Computed values

[r2SCAN with HSE06 band edges] CdGeN₂ (space group I4̄2d, #122), H interstitial (Hᵢ), at the chemical potential limit most favorable to the defect: formation energy at the VBM for charge state +1 = -0.63 eV, formation energy at the VBM for charge state 0 = 1.38 eV
[r2SCAN with HSE06 band edges] NaCuZrS₃ (space group Cmcm, #63), Nb dopant on a Zr site (Nb_Zr), at the chemical potential limit most favorable to the defect: formation energy at the VBM for charge state +1 = -0.04 eV, formation energy at the VBM for charge state 0 = 0.76 eV, formation energy at the VBM for charge state -1 = 2.01 eV